Computed values

Task: estimate the HSE06 on r2SCAN geometries result for Ru interstitial in hydrogenated amorphous silicon (a-Si:H, 10 at.% H) (mean of per-cell minimum-energy sites) (remark: not checked against measurements; a learned potential made the glass; an electronic state is unsure; charge or spin leaves the guest in some cells).
Answer: trap level E_t − E_v (+/0) 0.18 eV

Q: What does hybrid DFT (HSE06) give for N in an interstitial position in wurtzite ZnO (P6_3mc, #186) (charge +1, spin 1, about Cs symmetry, nucleus: O with 4 Zn at 1.92 to 1.98 Å, 2.95 Å from the atom with the most spin, mean of 2 alike)?
A: The isotropic ¹⁷O HFCC is -4.99 MHz, the uniaxial hyperfine constant b of the oxygen-17 nucleus (A∥ = a + 2b) is -2.17 MHz, the ¹⁷O quadrupolar coupling constant C_Q is -0.97 MHz, the asymmetry parameter η is 0.60, the net unpaired spin inside the atomic Voronoi polyhedron is 0.023 electrons and the integrated s spin density inside the atomic PAW sphere is 0.001 electrons.

Q: What does hybrid DFT (HSE06) give for In-site W complexed with added H near the boundary between amorphous Al2O3 and the (001) face of bixbyite In2O3 (in the bixbyite In2O3 region, d = 0.9 Å from interface 1) (remark: one site in one model; one charge is only metastable; the passivant doesn't stay bonded at the defect; its depth differs with its charge; this method missed its lab check)?
A: The +3/+2 thermodynamic transition level with respect to the VBM of bixbyite In2O3 is 3.97 eV, the +3/+1 thermodynamic transition level with respect to the VBM of bixbyite In2O3 is 3.38 eV and the +2/+1 thermodynamic transition level with respect to the VBM of bixbyite In2O3 is 2.78 eV.

Q: What does DFT (r2SCAN) give for an O atom (bonded to 2 In and 1 Ga; 2.88 Å from the defect) at interstitial H (charge -1; as a hydroxyl; nearest metals In at 2.7 Å, In at 2.8 Å, Ga at 3.2 Å, In at 3.5 Å and Zn at 3.5 Å) in a-InGaZnO4 cooled at a rate of 270 × 10¹² K/s (remark: not checked against measurements; a learned potential made the glass; it may ionize in a larger cell; metals trap two of the electrons, and in HSE06 such forms are almost never as stable as charge +1; without the cell's charged background, about 0.2 eV higher per unit of positive charge; with the core hole its sign may differ)?
A: The O 1s binding energy shift in the initial-state approximation, relative to the O mean in the pristine film is -0.14 eV and the initial-state oxygen 1s core-electron binding energy minus that of the same atom without the defect is -0.21 eV.

Task: estimate the r2SCAN molecular dynamics result for the recoil ejection of HCl from the surface of α-cristobalite SiO2(101) with 4.9 single silanols per nm², then modified (added HCl: 3.7 per nm²) (kick along the outward normal to the group HCl as a whole, which has no covalent bonds to the surface and whose Cl is outermost, 1.63 nm² cell at 0 K, one trajectory after a recoil of 0.7592 eV).
Answer: largest displacement of any substrate atom when the HCl fragment breaks free of the surface 0.78 angstrom

Task: estimate the r2SCAN+rVV10 result for Ru4 cluster adsorbed on clean RuO2(110) (unreacted on the surface) (remark: this method missed its lab check; the slab's magnetism may be an artefact).
Answer: energy of the heaped or upright form less the flat-lying form 1.24 eV

Q: What does HSE06 on r2SCAN+rVV10 geometries give for h-BN-like GaN with 8.33% Sc substitution on the cation sublattice, layers constrained to be planar (in-plane cell vectors of the wurtzite phase's (0001) plane scaled by +1% biaxial strain, one special quasi-random Ga44Sc4N48 cell) (remark: not checked against measurements)?
A: The energy above the wurtzite film is 466.8 meV per formula unit.

Task: estimate the RPBE//rev-vdW-DF2 result for SiN(C(CH3)(NCH(CH3)2))(CH(CH3)2)(ads) on Cu(111) (remark: the same calculation in rev-vdW-DF2 missed its lab check).
Answer: ΔE_form (ref. CH4(g), NH3(g), SiH4(g), H2(g)) 8.96 eV

Task: estimate the r2SCAN + T-matrix and Boltzmann transport result for Nb on In's site in bixbyite In2O3 (Ia-3) (C2-symmetric In site, charge +2, no free-carrier scattering, 1e20 defects/cm³) (remark: this method missed its lab check on dopants that give free carriers; the defect's scattering is probably a little low).
Answer: loss of lattice thermal conductivity (LTC) at 300 K 8.1 % and defect-induced thermal resistivity at 300 K 6.6 m K/kW

Q: What does RPBE//rev-vdW-DF2 give for Si3H8 on Si-terminated Mo3Si(110) (remark: the same calculation in rev-vdW-DF2 missed its lab check on binding energies)?
A: The adsorption Gibbs free energy ΔG_ads(T, p) at T = 200 °C and p = 10 Pa, harmonic approximation is 0.50 eV, the adsorption Gibbs free energy ΔG_ads(T, p) at T = 300 °C and p = 10 Pa, harmonic approximation is 0.80 eV and the adsorption Gibbs free energy ΔG_ads(T, p) at T = 400 °C and p = 10 Pa, harmonic approximation is 1.11 eV.

Task: estimate the r2SCAN+rVV10 result for Hf0.5Zr0.5O2 in the polar orthorhombic Pca2_1 structure with La replacing 3.12% and Y replacing 3.12% of the cations, charge-balanced by vacancies on 1.56% of the O sites (σ = 0, Hf15Zr15LaYO63 SQS (one configuration), homogeneous P reversal through Pbcm, O anions traversing the metal planes) (remark: this method missed its lab check; real films switch at far lower fields).
Answer: forward intrinsic coercive field (maximum-slope estimate from the switching path) 16.1 MV/cm and backward intrinsic coercive field (maximum-slope estimate from the switching path) 16.6 MV/cm

Q: What does RPBE//r2SCAN+rVV10 give for the reaction O-Hf(C5H5)(NMe2)2* + H2O → O-Hf(C5H5)(NMe2)(OH)* + HNMe2 (co-reactant's ligand exchange; following O-H* + HfCp(NMe2)3 → O-Hf(C5H5)(NMe2)2* + HNMe2; the grafted Hf is bonded to two O of the surface) on hydroxylated m-ZrO2(-111), OH_br density = 4.5 nm⁻² (br = bridging) (in-plane supercell area 1.33 nm²) (remark: not checked against measurements)?
A: The E_ads of the unreacted molecule (negative = bound) is -0.60 eV, the reaction energy from separated reactants to separated products is -0.63 eV, the reaction energy ΔE, separated reactants → separated products, at the most favorable site found is -1.91 eV, the reaction energy to the adsorbed product state, referenced to the separated reactants, before desorption is -0.54 eV and the energy required to desorb the gaseous product is -0.09 eV.

Task: estimate the r2SCAN + T-matrix result for Cr on Ga's site in zinc-blende GaAs (F-43m) (charge -1, 4 unpaired electrons) (remark: not checked against measurements; the defect's scattering is probably a little low; a weak resonance can come from the cell's size; leaves out scattering by the defect's spin or reorientation; rough, as its electronic state depends on the k-points; sensitive to a small gap between the defect's levels).
Answer: resonance frequency for phonon scattering 0.94 THz

Q: What does r2SCAN ΔSCF on r2SCAN+rVV10 geometries give for a Si atom (in ISi; bonded to I, and to O and Ru of the surface) of reacted SiI4 (split into ISi (on O and Ru) and 3 × I (on Ru)) on Ru(0001)-(2×2) with 0.25 ML of O in hcp sites (surface coverage 0.99 nm⁻²) (remark: not checked against measurements; other products may be lower)?
A: The silicon 2p3/2 core-electron binding energy shift (ΔCEBE) from Si bonded to 4 I in gaseous SiI4, after addition of the work function of the surface without adsorbate is -3.37 eV, the initial-state component of the Si 2p3/2 XPS chemical shift with respect to Si coordinated by 4 I in gaseous SiI4, after addition of the adsorbate-free substrate's work function is -1.41 eV and the relaxation contribution to the Si 2p3/2 chemical shift relative to Si bonded to 4 I in the free SiI4 molecule, after addition of the adsorbate-free substrate's work function is -1.96 eV.

Q: What does DFT (r2SCAN) give for an O atom (bonded to 2 In and 1 Zn; to 3 In without the defect; 2.62 Å from the defect) at interstitial H (charge -1; as a hydroxyl; nearest metals Zn at 2.4 Å, Zn at 2.5 Å, Zn at 2.6 Å, In at 2.8 Å and Zn at 3.1 Å) in amorphous In-Ga-Zn oxide (In:Ga:Zn = 1:1:2) (remark: such values missed their lab check; a learned potential made the glass; it may ionize in a larger cell; metals trap two of the electrons, and in HSE06 such forms are almost never as stable as charge +1)?
A: The ¹⁷O quadrupolar coupling constant C_Q is 5.23 MHz and the electric field gradient asymmetry parameter is 0.64.

Q: What does DD-RSH-CAM give for a substitutional Hf impurity at the Si site in zinc-blende Ge0.5Si0.5 (remark: this charge state isn't settled)?
A: The nearest-neighbour Hf–Ge distance, charge state +2 is 2.59 angstrom and the distance of the Hf atom from the lattice site, charge +2 is 1.89 angstrom.

Q: What does r2SCAN on r2SCAN+rVV10 geometries give for reacted NH (turned into NH2 (with H from the slab, on O)) on a-Al2O3 with OH coverage of 7.2 nm⁻² (surface coverage 0.90 nm⁻²) (remark: one small patch, and a learned potential made the glass; the surface is metastable, as it has a lower form; other products may be lower)?
A: The adsorbate-induced VL shift vs. the surface before adsorption is -0.30 eV.

Task: estimate the r2SCAN+rVV10//rev-vdW-DF2 result for the reaction Mo((CH3)3CN)* → Mo(CH3C(CH2)(CH3)N)* + H* on Mo(321) (remark: this method puts whole depositions too far uphill).
Answer: reaction energy with each species adsorbed separately -0.53 eV

Task: estimate the DFT (r2SCAN) result for an O atom (bonded to 1 In, 1 Ga and 2 Zn; 3.56 Å from the defect) at interstitial H (charge -1; as a hydroxyl; nearest metals Ga at 2.4 Å, In at 2.6 Å, Zn at 2.7 Å, In at 2.7 Å and In at 2.9 Å) in amorphous In-Ga-Zn oxide (In:Ga:Zn = 3:1:2) (remark: not checked against measurements; a learned potential made the glass; metals trap two of the electrons, and in HSE06 such forms are almost never as stable as charge +1; includes a lasting rearrangement of the glass; without the cell's charged background, about 0.2 eV higher per unit of positive charge; with the core hole its sign may differ).
Answer: O 1s binding energy shift in the initial-state approximation, relative to the O mean in the pristine film 0.19 eV and initial-state oxygen 1s core-electron binding energy minus that of the same atom without the defect 0.07 eV

Q: What does DD-RSH-CAM give for As on Mo's site in 2H-MoTe2 (P63/mmc) (remark: this method missed its lab check)?
A: The trap level E_t − E_v (+/0) is 0.19 eV, the trap depth E_c − E_t (+/0) is 0.95 eV, the trap level E_t − E_v (0/-) is 0.64 eV and the trap depth E_c − E_t (0/-) is 0.50 eV.

Task: estimate the ωB97M-V/SMD//B3LYP-D4 result for the attack of H3PO4 in water that splits the In–N bond of [In(OH)3–NH2]⁻ (an anionic cluster modeling InN in an alkaline environment) (3 extra explicit H2O, [etchant] = 1 M, incoming ligand coordinates to the metal first) (remark: this method missed its lab check; the metal has fewer neighbors than in many solids, so may react far more easily than its film; the metal may hold too few waters; ωB97M-V's barriers on metals are below measured ones).
Answer: in vacuo electronic energy contribution to the free energy of activation at 25 °C 29.9 kJ/mol, solvation contribution to the Gibbs free energy of activation (implicit solvent, 25 °C) 23.7 kJ/mol, ZPE correction to the activation free energy at 25 °C -4.0 kJ/mol, thermal enthalpy term in the activation free energy at 25 °C -0.4 kJ/mol and entropic barrier −TΔS‡ at 25 °C 0.5 kJ/mol

Q: What does harmonic transition-state theory on rev-vdW-DF2 give for the reaction B2* → 2 B* on Al-terminated θ-CuAl2(001) (remark: this method missed its lab check on barriers; the saddle has no imaginary mode on a rigid slab; the surface itself rearranges; the barrier may be too low, as DFT didn't follow the whole path)?
A: The log10 k_f(200 °C) in s⁻¹ is 3.4, the log10 k_f(300 °C) in s⁻¹ is 5.1, the log10 k_f(400 °C) in s⁻¹ is 6.3 and the log₁₀(k_−1/s⁻¹), reverse step, per site with θ = 1 for each reacting adsorbate, T = 300 °C is 6.3.

Task: estimate the DFT (r2SCAN) result for an O atom (bonded to 3 Ga; 3.35 Å from the defect) at interstitial H (charge -1; as a hydroxyl; nearest metals Ga at 2.2 Å, Ga at 2.7 Å, Ga at 3.0 Å, Ga at 3.2 Å and Ga at 3.3 Å) in amorphous Ga2O3 (remark: not checked against measurements; a learned potential made the glass; metals trap two of the electrons, and in HSE06 such forms are almost never as stable as charge +1; includes a lasting rearrangement of the glass; without the cell's charged background, about 0.2 eV higher per unit of positive charge; with the core hole its sign may differ).
Answer: O 1s binding energy shift in the initial-state approximation, relative to the O mean in the pristine film -0.43 eV and initial-state oxygen 1s core-electron binding energy minus that of the same atom without the defect -0.08 eV

Task: estimate the DFT (r2SCAN) result for Si on Ca's site paired with one Ca vacancy in CaSi (Cmcm) (remark: this method missed its lab check on diffusion in compounds; a lower path may exist; uses lower magnetic states in which it wasn't relaxed).
Answer: migration barrier along the a axis 0.90 eV, diffusion activation energy Q along the a axis, defect formation plus migration, stoichiometric composition at 300 °C 4.48 eV, migration barrier along b 0.90 eV, total diffusion barrier along the b axis including defect formation, at stoichiometry and 300 °C 4.48 eV, activation energy for migration along [001] 0.76 eV and activation energy for diffusion along c (formation + migration), stoichiometric crystal at 300 °C 4.34 eV

Task: estimate the hybrid DFT (HSE06) result for the N vacancy in wurtzite GaN (P6_3mc, #186) (charge +2, spin 1/2, about C3v symmetry, nucleus: N with 4 Ga at 1.88 to 2.00 Å, 3.3 Å from the atom with the most spin, mean of 3 alike) (remark: this charge is never the stable one).
Answer: ¹⁴N isotropic hyperfine coupling constant 3.11 MHz, b(¹⁴N) in A∥ = a + 2b 1.11 MHz, ¹⁴N nuclear quadrupole coupling constant 0.64 MHz, asymmetry parameter η 0.67, net unpaired spin inside the atomic Voronoi polyhedron 0.021 electrons and integrated s spin density inside the atomic PAW sphere 0.001 electrons

Q: What does r2SCAN+rVV10 give for the reaction Mo(C6H6)2 → C12H11Mo* + H* (by C-H scission) at a full inhibitor layer of bis(dimethylamino)dimethylsilane (bound by SiMe2(NMe2)2 → SiC4H12N* + C2H6N*; 1.3 per nm²), less one molecule per cell, on clean W(110) (in-plane cell area 1.48 nm²)?
A: The transition-state C–H distance (reacting atoms) is 1.62 angstrom, the transition-state H–W distance (reacting atoms) is 1.80 angstrom and the transition-state C–W distance (reacting atoms) is 2.16 angstrom.

Task: estimate the DFT (PBEsol) result for the band of the bend of OH bonded to two Hf (the lower in wavenumber of 2 such; one mode per cell) at the reacting site after the step O-H* + SiMe2(NMe2)2 → O-SiMe2(NMe2)* + HNMe2 on hydroxylated monoclinic HfO2(-111) slab carrying 2.3 bridging and 2.3 terminal OH groups per square nanometer (1.3 nm² per periodic cell) (remark: such values missed their lab check in r2SCAN+rVV10; the product may have lower forms).
Answer: harm. freq. 754 cm-1

Q: What does LAK on r2SCAN geometries give for a Zn atom (bonded to 4 O; 3.34 Å from the defect) at an O vacancy holding one H (charge -1; as H on metal; the missing O was bonded to 2 Ga and 1 Zn; nearest metals Zn at 1.6 Å, Ga at 1.8 Å, Zn at 3.0 Å, Ga at 3.2 Å and Zn at 3.3 Å) in amorphous ternary oxide containing gallium and zinc in a mole ratio of 1 to 2 (remark: such values missed their lab check; a learned potential made the glass; metals trap two of the electrons, and in HSE06 such forms are almost never as stable as charge +1)?
A: The C_Q (e²qQ/h) of ⁶⁷Zn is -18.4 MHz.

Q: What does PBEsol ΔSCF on HSE06 geometries give for the mean line of the regular O atoms inside the amorphous SiO2 in a stack of a-HfO2/a-SiO2 stack (remark: one small model of the interface; includes this model's interface dipole)?
A: The O 1s core-electron binding energy (CEBE) relative to E_v of amorphous HfO2, after one-point calibration to experiment is 530.39 eV.

Q: What does HSE06 on r2SCAN geometries give for an O atom (neighbours Ga at 1.84 Å (which has 4 O), Ga at 1.89 Å (3 O), In at 2.13 Å (6 O); 3.03 Å from the defect) at an O vacancy (charge +1; the missing O was bonded to 1 In and 2 Ga; nearest metals Ga at 1.8 Å, Ga at 2.0 Å, In at 3.1 Å, Ga at 3.2 Å and Zn at 3.3 Å) in amorphous mixed oxide of indium, gallium and zinc in the atomic proportions 1:4:1 (remark: a learned potential made the glass; this form is never the stable one in HSE06)?
A: The local s spin magnetization inside the PAW sphere is 0.008 electrons and the n_p↑ − n_p↓ within the atomic PAW sphere is 0.060 electrons.

Task: estimate the B3LYP-D4/C-PCM result for the intermediate in the aqueous cleavage of the Si-O bond of SiF3-OSi(OH)3 (a cluster model of SiO2) by water (helped by F⁻) (3 further explicit waters, etchant at 1 mol/L, associative path; at this point: adduct).
Answer: Si(central)–O(leaving) bond length 1.658 angstrom

Q: What does CCSD(T)//ωB97X-D3(BJ) give for the gas-phase dissociation GeH3(iBu) → GeH2(iBu) + H (remark: not checked against measurements)?
A: The D_0 is 3.61 eV.